{"formula": "Cd7S4Se3", "sg": "R3m, No. 160", "xc": "PET-MAD-S 1.6+D3(BJ) (machine-learned potential)", "polycrystalline shear modulus in the Voigt-Reuss-Hill approximation [GPa]": 14.79, "polycrystalline Young's modulus (Hill) [GPa]": 40.84, "c11 [GPa]": 79.17, "c12 [GPa]": 50.26, "c13 [GPa]": 42.53, "c33 [GPa]": 86.33}
{"formula": "Fe3CoNi", "sg": "Fmm2", "xc": "MEAM (force field)", "polycrystalline shear modulus in the Voigt-Reuss-Hill approximation [GPa]": 67.14, "polycrystalline Young's modulus (Hill) [GPa]": 180.0}
{"formula": "rock-salt BaTe", "sg": "Fm-3m", "xc": "r²SCAN", "polycrystalline shear modulus in the Voigt-Reuss-Hill approximation [GPa]": 18.07, "polycrystalline Young's modulus (Hill) [GPa]": 45.27, "c11 [GPa]": 72.81, "c12 [GPa]": 9.31, "c44 [GPa]": 12.16}
{"formula": "ordered CuBr1.5I0.5", "sg": "P-6m2, No. 187", "xc": "SevenNet-0 (machine-learned potential)", "polycrystalline shear modulus in the Voigt-Reuss-Hill approximation [GPa]": 8.30, "polycrystalline Young's modulus (Hill) [GPa]": 23.04, "c11 [GPa]": 34.40, "c12 [GPa]": 28.68, "c13 [GPa]": 25.02, "c33 [GPa]": 108.0}